Crystal, System, Method, Remark, Result
O2* dissociation to 2 O* on Cp/Ir(111) at 1.9 Cp/nm², periodic surface cell of 1.61 square nanometres, harmonic transition-state theory on optB88-vdW//rev-vdW-DF2, the same calculation in rev-vdW-DF2 missed its lab check on clean surfaces' barriers; an adsorbed state may be short-lived; the layer has a lower arrangement that the search missed, log10 of the forward rate constant in s⁻¹ (200 °C) 12.8; log10 of the forward rate constant in s⁻¹ (300 °C) 12.9; log10 of the forward rate constant in s⁻¹ (400 °C) 12.9
RuOF4* + H* → RuOF3* + HF* on Ru(0001) predosed to 11.8 H per nm², periodic surface cell of 1.02 square nanometres, harmonic transition-state theory on r2SCAN+rVV10//rev-vdW-DF2, "the same calculation in rev-vdW-DF2 missed its lab check on clean surfaces' barriers; the barrier may be too low, as DFT didn't follow the whole path; DFT didn't follow the whole path; may be too fast, as any rise to the separated fragments isn't counted", "log10 of the forward rate constant in s⁻¹ (200 °C, per site at unit coverages) 3.0; log10 of the forward rate constant in s⁻¹ (300 °C, per site at unit coverages) 4.9; log10 of the forward rate constant in s⁻¹ (400 °C, per site at unit coverages) 6.3"
reaction CO2* → CO* + O* on Rh(211) precovered with 9.4 CO per nm², periodic surface cell of 1.07 square nanometres, harmonic transition-state theory on RPBE//rev-vdW-DF2, "the reactant is unbound in this method, so this means little", log10 of the forward rate constant in s⁻¹ (200 °C) -13.1; log10 of the forward rate constant in s⁻¹ (300 °C) -8.9; log10 of the forward rate constant in s⁻¹ (400 °C) -5.9
elementary step Mo((CH3)3CN)2Cl2* → Mo((CH3)3CN)2Cl* + Cl* on an H-precovered (11.4 nm⁻²) Mo(110) slab, periodic surface cell of 1.75 square nanometres, harmonic transition-state theory on rev-vdW-DF2, "this method missed its lab check on clean surfaces' barriers; the barrier may be too high, as the path starts above the reactants' lowest state; may be too fast, as any rise to the separated fragments isn't counted", "log10 of the forward rate constant in s⁻¹ (200 °C) 6.7; log10 of the forward rate constant in s⁻¹ (300 °C) 7.8; log10 of the forward rate constant in s⁻¹ (400 °C) 8.5; log10 of the reaction probability per collision from the gas (300 °C, if the layer doesn't block it) 0.0"